When RbAg2PS4 (I-42m) is calculated with DFT-HSE06, the theoretical direct band gap is 2.76 eV and the theoretical Eg (with SOC) is 2.27 eV.